Task: estimate the DD-RSH-CAM result for N replacing O in MgMoTeO₆ (P2₁2₁2, No. 18) (site 4c at 0.23 0.17 0.21) (remark: further charges may be stable).
Answer: transition level ε(3+/0) measured from the VBM 1.94 eV, transition level ε(3+/0) measured down from the CBM 3.30 eV, transition level ε(0/-) measured from the VBM 2.07 eV and transition level ε(0/-) measured down from the CBM 3.17 eV

Task: estimate the r2SCAN meta-GGA result for a (100)-oriented surface of sinoite (Si₂ON₂) (terminated by half a layer of O, with Si beneath).
Answer: calculated surface gap 2.63 eV

Task: estimate the r²SCAN+rVV10 result for Ba₇Al₄Sb₉(110) (Pmmn, No. 59) (Al-terminated, with Sb beneath).
Answer: WF 4.25 eV

Task: estimate the r²SCAN with HSE06 band edges result for P on O's site in monoclinic ZrO2 (P21/c) (site 4e at 0.43 0.17 0.66, in the growth that favours it most) (remark: further charges may be stable).
Answer: E_f(q = +3, E_F = E_VBM) -5.19 eV, E_f(q = +2, E_F = E_VBM) -2.01 eV, E_f(q = +1, E_F = E_VBM) 0.59 eV, E_f(q = 0, E_F = E_VBM) 4.18 eV and E_f(q = -1, E_F = E_VBM) 7.35 eV

Task: estimate the r²SCAN+rVV10 result for the (100) surface of Rb2CuBr2Cl2 (Cmce) (ending in Br over Rb).
Answer: local moment on the copper atoms nearest the surface 0.55 μ_B

Q: What does r2SCAN meta-GGA give for BaRuO₄F(001) (P1̄, No. 2) (O-terminated, with F beneath)?
A: The local moment on the ruthenium atoms nearest the surface is 0.37 μ_B.

Q: What does PBE0 give for a pair made of Ba replacing Hf and La replacing Hf in monoclinic HfO₂ (P2₁/c, No. 14) (remark: the host may rearrange around Ba_Hf–La_Hf(-1))?
A: The transition level ε(-/3-) measured from the VBM is 2.13 eV.

Task: estimate the r2SCAN meta-GGA result for a statistically disordered mixed crystal of CuGa₀.₃₇₅B₀.₆₂₅S₂ (I4̄2d, No. 122).
Answer: average Ga–S nearest-neighbor distance 2.26 angstrom and average B–S nearest-neighbor distance 1.97 angstrom

Task: estimate the HSE06 hybrid DFT result for LaBiOS₂(001) (P4/nmm, No. 129) (S-terminated, with Bi beneath, from the bulk band edges).
Answer: ionization energy 5.42 eV

Q: What does r2SCAN meta-GGA give for SrRu₂O₈(0001) (R3̄, No. 148) (O-terminated, with 3 O beneath)?
A: The local moment on the ruthenium atoms nearest the surface is 0.45 μ_B.

Task: estimate the r²SCAN with HSE06 band edges result for a Cl-on-O antisite defect in NdOCl (P4/nmm, No. 129) (remark: further charges may be stable).
Answer: luminescence band width at 300 K for capture of a hole by the defect with charge 0 0.48 eV

Task: estimate the r²SCAN+rVV10 result for the (011) surface of BaYCuSe3 (Cmcm) (ending in Cu over Se).
Answer: change in distance of the outermost Cu atoms from the slab midplane on relaxation -0.43 angstrom

Q: What does HSE06 hybrid DFT give for a pair made of Si replacing Ga and Sn replacing Ga in GaAs?
A: The M_tot (q = +2) is 0 μ_B.

Task: estimate the r²SCAN with HSE06 band edges result for N replacing S in ordered ZnTe₀.₅S₀.₅ (Cm, No. 8) (site 2a at 0.18 0 0.05).
Answer: transition level ε(0/-) measured from the VBM 0.05 eV and transition level ε(0/-) measured down from the CBM 2.06 eV

Q: What does r²SCAN with HSE06 band edges give for Nd replacing Ga in ordered Ga₀.₅Al₁.₅O₃ (P1̄, No. 2)?
A: The luminescence band width at 300 K for capture of an electron by the defect with charge +1 is 0.81 eV.

Q: What does r2SCAN meta-GGA give for Cu₂AlBSe₄(101) (I4̄, No. 82) (Se-terminated, with B, Se and Al beneath, from the bulk band edges)?
A: The electron affinity is 3.54 eV.